Simulation summary

The reaction Ru(dmbd)(CO)3 → Ru(dmbd)(CO)2* + CO (Ru(dmbd)(CO)3 = tricarbonyl(2,3-dimethylbutadiene)ruthenium) at a full inhibitor layer of trimethoxy(propyl)silane (bound by Si(nPr)(OMe)3 + H* → SiC5H13O2* + CH4O; 2.8 per nm²) on amorphous SiO2 with 4.1 OH per 100 Å² of surface (1.45 nm² cell) was studied in rev-vdW-DF2//r2SCAN+rVV10 (remark: not checked against measurements; from a constrained structure, not a true saddle; one patch of a glass that a learned potential made; the slab has a lower form), where its transition-state energy (relative to the separated reactants) equals 4.59 eV and its activation barrier (from the adsorbed state) equals 5.14 eV.

Within optB88-vdW//r2SCAN+rVV10, the reaction [C4H9S]* + RuCp2 → C5H5* + [C4H9S]Ru(C5H5) (RuCp2 = bis(cyclopentadienyl)ruthenium) at a full inhibitor layer of butanethiol (bound by BuSH → C4H9S* + ½ H2; 6.1 per nm²) on clean Cu(111) surface (1.48 nm² cell) (remark: not checked against measurements; a surface atom is drawn up, over an unknown barrier; an inhibitor lifts off the surface, over an unknown barrier; from a constrained structure, not a true saddle; its electronic state is in doubt) is found to have a transition-state energy (relative to the separated reactants) of 4.40 eV and an activation barrier (from the adsorbed state) of 4.93 eV.

Within optB88-vdW//r2SCAN+rVV10, the reaction MoO2Br2 → MoO2Br* + Br* at a full inhibitor layer of acetylacetone (enol) (bound by Hacac → C5H7O2* + ½ H2; 3.3 per nm²) on clean Mo(110) surface (1.54 nm² cell) (remark: not checked against measurements; from a constrained structure, not a true saddle; the inhibitors move aside, over an unknown barrier; the top may be a constrained point on the way into the layer) is found to have a transition-state energy (relative to the separated reactants) of 1.39 eV.

The reaction [C5H9O2]* + Hf(NMe2)4 → NMe2* + [C5H9O2]Hf(NMe2)3* (Hf(NMe2)4 = tetrakis(dimethylamido)hafnium) at a full inhibitor layer of pivalic acid (bound by tBuCOOH → C5H9O2* + ½ H2; 3.8 per nm²), less one molecule per cell, on clean Ru(0001) surface (1.57 nm² cell) was studied in r2SCAN+rVV10 (remark: not checked against measurements), where its transition-state energy (relative to the separated reactants) equals 0.70 eV and its activation barrier (from the adsorbed state) equals 1.89 eV.

Within rev-vdW-DF2//r2SCAN+rVV10, the reaction Hf(MeCp)2Me(OMe) → C14H19HfO* + H* (by C-H scission; Hf(MeCp)2Me(OMe) = methoxo(methyl)bis(methylcyclopentadienyl)hafnium) at a full inhibitor layer of bis(dimethylamino)dimethylsilane (bound by SiMe2(NMe2)2 → SiC4H12N* + C2H6N*; 1.3 per nm²) on clean W(110) surface (1.48 nm² cell) (remark: not checked against measurements; the inhibitors move aside, over an unknown barrier) is found to have a transition-state energy (relative to the separated reactants) of 0.67 eV, an activation barrier (from the adsorbed state) of 1.35 eV, a shift of the transition-state energy by the inhibitor (inhibited less uninhibited surface, each at its best site) of 3.07 eV and a reaction energy (from the separated reactants to the adsorbed products) of -0.23 eV.

The reaction N-H* + HfCp(NMe2)3 → N-Hf(C5H5)(NMe2)2* + HNMe2 (HfCp(NMe2)3 = (cyclopentadienyl)tris(dimethylamido)hafnium) at a full inhibitor layer of CF3COOH (bound by CF3COOH + NH2* → C2O2F3* + NH3; 3.4 per nm²), less one molecule per cell, on amorphous Si3N4 with 4.3 NH2 and 4.3 NH per nm² (1.16 nm² cell) was studied in optB88-vdW//r2SCAN+rVV10 (remark: not checked against measurements; an unconfirmed saddle; its edge-sharing tetrahedra may be unusually reactive; one patch of a glass that a learned potential made; the slab has a lower form), where its transition-state energy (relative to the separated reactants) equals 0.20 eV, its activation barrier (from the adsorbed state) equals 1.52 eV and its shift of the transition-state energy by the inhibitor (inhibited less uninhibited surface, each at its best site) equals 0.81 eV.

Within r2SCAN+rVV10, the reaction AlMe3 → AlMe2* + Me* (AlMe3 = trimethylaluminium) at a full inhibitor layer of acetic acid (bound by AcOH + OH* → C2H3O2* + H2O; 5.4 per nm²), less one molecule per cell, on amorphous Al2O3 with 7.2 OH per 100 Å² of surface (1.11 nm² cell) (remark: not checked against measurements; from a constrained structure, not a true saddle; one patch of a glass that a learned potential made; the reference layer relaxed to a lower form; the slab has a lower form) is found to have a transition-state energy (relative to the separated reactants) of 0.95 eV, an activation barrier (from the adsorbed state) of 2.46 eV and a shift of the transition-state energy by the inhibitor (inhibited less uninhibited surface, each at its best site) of 2.25 eV.

The reaction Si-N + HF → Si-F + H-N of one molecule with one Si-N bond in hydrogenated amorphous silicon nitride (SiN:H) with 20% H (modelled as Si44N62H26) (at one 1.78 Å bond picked for a low transition state, with the attacked Si bonded to 4 N, and the leaving N to 1 H and 2 Si at angles of 112° and 133° to the bond) was studied in r2SCAN+rVV10 (remark: barely checked against measurements; the glass is a bond-switching model; probably about 0.2 eV too low, to judge by coupled cluster on molecules; the highest of 2 saddles; the attacked bond doesn't fully break; a higher saddle may lie on the way), where its transition-state energy (relative to the free gas and the empty glass) equals -0.36 eV and its activation barrier (from the molecule's lowest state beside the bond) equals 0.25 eV.

Within ωB97M-V//r2SCAN+rVV10, the reaction O-H* + HfCp(NMe2)3 → O-Hf(C5H5)(NMe2)2* + HNMe2 (HfCp(NMe2)3 = (cyclopentadienyl)tris(dimethylamido)hafnium) at a full inhibitor layer of ethanol (bound by EtOH + OH* → C2H5O* + H2O; 5.9 per nm²), less one molecule per cell, on amorphous HfO2 with 6.7 OH per 100 Å² of surface (1.19 nm² cell) (remark: not checked against measurements; one patch of a glass that a learned potential made) is found to have a transition-state energy (relative to the separated reactants) of 1.07 eV, an activation barrier (from the adsorbed state) of 2.14 eV, a shift of the transition-state energy by the inhibitor (inhibited less uninhibited surface, each at its best site) of 2.87 eV, a reaction energy (from the separated reactants to the adsorbed products) of 0.99 eV and a reaction energy (from the separated reactants to the separated products) of 0.02 eV.

Within r2SCAN+rVV10, the reaction MoCp2H2 → MoH2(C5H5)* + C5H5* (MoCp2H2 = bis(cyclopentadienyl)dihydridomolybdenum) at a full inhibitor layer of acetylacetone (enol) (bound by Hacac → C5H7O2* + ½ H2; 3.4 per nm²) on clean TiN(100) (1.78 nm² cell) (remark: not checked against measurements; a structure isn't fully relaxed; from a constrained structure, not a true saddle) is found to have a transition-state energy (relative to the separated reactants) of 4.63 eV, an activation barrier (from the adsorbed state) of 5.19 eV and a shift of the transition-state energy by the inhibitor (inhibited less uninhibited surface, each at its best site) of 6.70 eV.

The reaction Si-CH3 + HF → Si-F + CH4 of one molecule with one Si-CH3 bond in amorphous carbon-doped silicon oxide (SiCOH) with a methyl/Si molar ratio of unity (represented by Si22C22O33H66) (at one 1.84 Å bond picked as typical, with the attacked Si bonded to 3 O and 1 C, and the leaving C to 3 H and 1 Si at angles of 110°, 111° and 112° to the bond) was studied in r2SCAN+rVV10 (remark: barely checked against measurements; the glass is a bond-switching model; probably about 0.2 eV too low, to judge by coupled cluster on molecules), where its transition-state energy (relative to the free gas and the empty glass) equals 1.39 eV and its activation barrier (from the molecule's lowest state beside the bond) equals 1.91 eV.